{"compound": "loss of one H atom from adsorbed CH₂C(CH)CH₂ to the Ru(10-11) surface, leaving CH₂C(C)CH₂* and H*", "method": "rev-vdW-DF2", "stretched C-H bond length in the TS geometry (bond breaking) [Å]": 1.45, "TS imaginary mode frequency with a frozen slab (absolute value) [cm-1]": 673, "Bader charge on the adsorbate in the transition state (net) [e]": -0.72, "ZPVE correction to the forward barrier height [eV]": -0.11}
{"compound": "loss of one H atom from adsorbed CH₃CC(O)CCHCHC to the Ir(111) surface, leaving CH₂CC(O)CCHCHC* and H*", "method": "rev-vdW-DF2", "stretched C-H bond length in the TS geometry (bond breaking) [Å]": 1.52, "TS imaginary mode frequency with a frozen slab (absolute value) [cm-1]": 736, "Bader charge on the adsorbate in the transition state (net) [e]": -0.67, "ZPVE correction to the forward barrier height [eV]": -0.11}
{"compound": "CH₃CH* + O* → CH₃C* + OH* on Mo(111)", "method": "rev-vdW-DF2", "stretched C-H bond length in the TS geometry (bond breaking) [Å]": 1.39, "r(H···O) of the newly forming bond in the transition structure [Å]": 1.30, "TS imaginary mode frequency with a frozen slab (absolute value) [cm-1]": 1398, "Bader charge on the adsorbate in the transition state (net) [e]": -1.74, "ZPVE correction to the forward barrier height [eV]": -0.12}
{"compound": "loss of one H atom from adsorbed CH₃C(CH₂)CH₃ to the Rh(111) surface, leaving CH₃C(CH)CH₃* and H*", "method": "rev-vdW-DF2", "stretched C-H bond length in the TS geometry (bond breaking) [Å]": 1.60, "TS imaginary mode frequency with a frozen slab (absolute value) [cm-1]": 802, "Bader charge on the adsorbate in the transition state (net) [e]": -0.14, "ZPVE correction to the forward barrier height [eV]": -0.14}